Calculations on the reaction Me* → CH2* + H* (ligand's decomposition on a metal; following CH4 → Me* + H) on bare W(110) (1.13 nm² cell) with r2SCAN+rVV10 (remark: not checked against measurements) yield a reaction energy of -0.37 eV and a reaction energy for forming the product at the most favorable site found of -0.52 eV.

Calculations on the reaction Si(CH3)2(OCH(CH2N(CH3)2)(CH3))* → dmap* + Si(CH3)2* on Ni(111) (dmap: 1-dimethylamino-2-propoxide) with harmonic transition-state theory on RPBE//rev-vdW-DF2 yield a log10 of the forward rate coefficient in s⁻¹ at 200 °C of 4.6, a log10 of the forward rate coefficient in s⁻¹ at 300 °C of 6.1, a log10 of the forward rate coefficient in s⁻¹ at 400 °C of 7.2 and a log10 of the reverse rate constant in s⁻¹ at 300 °C, per site at unit coverages of 5.4.

With HSE06 on r2SCAN geometries, we obtain for a Zn atom (bonded to 3 O at 1.84 to 1.99 Å) in a-GaZnO (Ga:Zn = 1:2) (defect-free, quenched sample 6) (remark: such values missed their lab check; a learned potential made the glass) a C_Q(⁶⁷Zn) of 45.9 MHz.

Calculations on the aqueous cleavage of the In-O bond of InCl2(H2O)-OIn(OH)2(H2O) (a cluster model of In2O3) by water (3 further explicit waters, in pure water, hydrolysis) with ωB97M-V/SMD//B3LYP-D4 (remark: this method missed its lab check; the change with temperature is unreliable; the metal has fewer neighbors than in many solids, so may react far more easily than its film; the metal may hold too few waters; ωB97M-V's barriers on metals are below measured ones; forms with a further bridge, which can be much lower, were left out) yield an overall free-energy barrier ΔG‡ (80 °C, largest climb from the reactants or any earlier minimum) of 37.5 kJ mol⁻¹, a log10 k (Eyring, per bond, k in s⁻¹, 80 °C, pure water) of 7.3, an overall free-energy barrier ΔG‡ (160 °C, largest climb from the reactants or any earlier minimum) of 37.0 kJ mol⁻¹ and a log10 k (Eyring, per bond, k in s⁻¹, 160 °C, pure water) of 8.5.

Calculations on gaseous AlMe3(NHMe2) (name: (dimethylamine)trimethylaluminium) with G0W0@ωB97X-D3(BJ)//ωB97X-D3(BJ) (remark: not checked against measurements) yield an IE of occupied level 2, numbered from the top with degenerate levels merged of 10.8 eV, an IE of occupied level 3, numbered from the top with degenerate levels merged of 12.8 eV, an IE of occupied level 4, numbered from the top with degenerate levels merged of 13.1 eV, an IE of occupied level 5, numbered from the top with degenerate levels merged of 14.3 eV, an IE of occupied level 6, numbered from the top with degenerate levels merged of 15.0 eV and an IE of occupied level 7, numbered from the top with degenerate levels merged of 16.3 eV.

With r2SCAN+rVV10, we obtain for an adsorbed Pd monomer at a type-B step (triangular microfacet) on Cu(111) a first-neighbour Cu distance at the step foot of 2.49 Å, a Bader atomic charge at the step foot of -0.28 e and a Hirshfeld local magnetic moment magnitude at the bottom of the step of 0.00 μB.

With detailed balance with unit sticking on r2SCAN+rVV10//rev-vdW-DF2, we obtain for Al(hfac)(CH3)2 adsorbed on Rh(100) (hfac: hexafluoroacetylacetonate) (remark: the same calculation in rev-vdW-DF2 missed its lab check on binding energies) a log10(kd/s⁻¹) for desorption at 200 °C of -17.5, a log10(kd/s⁻¹) for desorption at 300 °C of -10.8 and a log10(kd/s⁻¹) for desorption at 400 °C of -6.1.

With HSE06, we obtain for Sc substituting for Al paired with Si substituting for Al in wurtzite AlN (charge 0, spin 1/2, about C1 symmetry, nucleus: N with 4 Al at 1.86 to 1.90 Å, 3.58 Å from the atom with the most spin) a site-projected net spin of p character (PAW sphere) of 0.026 electrons.

Calculations on Er substituting for Ba in rhombohedral BaTiO₃ with r2SCAN yield a Bader charge of the Er atom in charge state +1 of 2.23 e.

Calculations on the band of the torsion of SH bonded to Mo (mixed with the Mo-S stretch of SH bonded to Mo; one mode per cell) at the reacting site after the step O-MoOCl3* + H2S → O-MoOCl2(SH)* + HCl (earlier: MoOCl4 binds at O-H and loses Cl as HCl) on OH-terminated α-cristobalite SiO₂(101) with 4.9 single Si-OH groups per nm² (1.6 nm² cell) with PBEsol (remark: such values missed their lab check in r2SCAN+rVV10; the product may have lower forms; less sure, as it couples to atoms that were held) yield a harmonic wavenumber of 426 1/cm.

Calculations on a C atom (in a molecule with no bond to the surface; bonded to 3 H and N; C-N 1.45 Å; one of 2 alike) of intact adsorbed Ta(NMe2)5 on bare NiAl(110) (coverage 1.08 per nm²) with RPBE ΔSCF on r2SCAN+rVV10 geometries (remark: its lab check passed, but had no case like this; the hole is probably overscreened in this small cell; a charge-transfer final state, so the main line may lie higher) yield a C 1s binding energy (referenced to the Fermi level, calibrated to one measured line) of 286.43 eV.

Calculations on Ca diffusion by exchange with a vacancy in Ti (P6₃/mmc) (on Ti's site, paired with a vacancy of Ti) with r2SCAN (remark: this method missed its lab check on differences between solutes; a structure wasn't relaxed in its final electronic state) yield a diffusion activation energy at the equilibrium vacancy concentration of 2.52 eV and a diffusion activation energy at constant vacancy concentration of 0.18 eV.

Calculations on an O atom (bonded to 1 Ga and 2 Zn; to 1 Ga and 3 Zn without the defect; 3.54 Å from the defect) at an O vacancy (charge +2; the missing O was bonded to 4 Zn; nearest metals Zn at 1.6 Å, Zn at 1.9 Å, Zn at 2.2 Å, Zn at 2.5 Å and Zn at 3.1 Å) in amorphous Ga-Zn oxide (Ga:Zn = 1:5) with r2SCAN (remark: such values missed their lab check; a learned potential made the glass; includes a lasting rearrangement of the glass) yield an electric quadrupole coupling constant C_Q of the O-17 nucleus of 3.98 MHz and an electric field gradient asymmetry parameter of 0.20.

Calculations on the elementary step HCOOH* → CHOH* + O* on the Ru(0001) surface precovered by 1.9 chd nm⁻² (1.59 nm² cell, chd: 1,3-cyclohexadiene) with rev-vdW-DF2 (remark: this method missed its lab check on clean surfaces' barriers) yield an activation energy from the adsorbed reactant of 0.66 eV.

With rev-vdW-DF2, we obtain for the elementary step Hf(NH₃)F₂* → Hf(NH₃)F* + F* at the Hf/N-terminated (100) surface of HfN (remark: this method puts whole depositions too far uphill) a surface reaction energy ΔE, each adsorbate in its own cell of 0.96 eV.

With rev-vdW-DF2, we obtain for the reaction IrCl(CO)₃* → Ir(CO)₃* + Cl* on Si-terminated IrSi(011) (axes b < a < c) precovered with 19.1 Ir per nm² (1.57 nm² cell) (remark: this method missed its lab check on clean surfaces' barriers; the clean surface's value is doubtful; it binds differently on the clean surface) a transition-state energy relative to that on the clean surface, both referenced to the gas phase of -0.79 eV.